| Formula | Case | Method | Remark | Largest change in Co-C bond length on adsorption [Å] | Largest change in C-O bond length on adsorption [Å] |
|---|---|---|---|---|---|
| dicobalt hexacarbonyl tert-butylacetylene adsorbed on bare C54-TiSi2(001) | molecular adsorption, coverage 0.64 nm⁻² | r²SCAN+rVV10 | partly dissociated, with a bond stretched by over 18%; the thin slab distorts; the surface is metastable, as it has a lower form | 0.218 | 0.205 |